Simulation summary

## orthorhombic BiAsTe (space group Pnma)
PET-OMAD-S (machine-learned potential) results
remark: without LO-TO splitting
highest phonon wavenumber at q = 0 (without LO–TO splitting): 214 1/cm

## orthorhombic Ag6NbZr (space group Amm2)
GGA-PBEsol results
heat of formation: 0.17 eV per atom